La5LuSi12N22 in P4nc, #104 by r²SCAN+U ΔSCF, scaled to measurement -> estimated lowest 4f→5d absorption energy of Ce³⁺ 2.77 eV
Ti2InC in R-3m by DFT-r2SCAN -> ΔEf -0.77 eV per atom
W2AlGeSi2 in Aem2 by DFT-r2SCAN -> magnetic moment per atom 0.00 μ_B/atom
BaLa6Hf14N21 in P-3, #147, face: (0 0 1) by DFT-r2SCAN -> surface energy of the most stable (001) termination 1.05 J m⁻²
Sc2C (discandium carbide) in P-3m1, #164, no spin by DFT-r2SCAN -> ΔEf -0.53 eV per atom
HgSCl in P-3m1, #164 by r²SCAN+rVV10 -> average volume per atom 28.6 Å³ per atom
Y7HfN8 in Fm-3m, #225 by DFT-r2SCAN -> ΔEf -1.97 eV per atom
MgAl2Te2Se2 in R-3m, #166 by derived from HSE06+D3, and from the study of doping limits (r²SCAN+rVV10, against HSE06's band edges) -> width of the Fermi-level window between the doping limits 1.33 eV
Na23In(CN2)12 in Cm, #8 by DFT-r2SCAN -> shear modulus 20 GPa, Young modulus 52 GPa
Cs2Zr27Bi18N18 in P-6m2, #187 by DFT-r2SCAN -> magnetic moment per atom 0.00 μ_B/atom
Nowotny–Juza lithium zinc arsenide by r²SCAN+rVV10 -> average volume per atom 17.0 Å³ per atom
Ca3PbSe4 in P2/c by DFT-r2SCAN -> calculated energy gap 2.82 eV
orthorhombic perovskite sodium metatantalate in Pnma, #62 by DFT-r2SCAN -> EST (hole) 0.58 eV, energy of the self-trapped hole level above the valence band maximum 1.81 eV
CaSO4 (anhydrous calcium sulfate) in Cmcm, #63 by DFT-r2SCAN -> calculated energy gap 6.34 eV
TaB in Cmcm, (111) surface by DFT-PBEsol -> work function 4.39 eV; vs experiment: TaB (Cmcm): work function = 2.89 eV
Ca2Al2Ge2Te in P3m1, #156 by DFT-r2SCAN -> calculated density 3.92 g cm⁻³, energy above the convex hull of competing phases 60 meV per atom, cohesive energy 3.89 eV per atom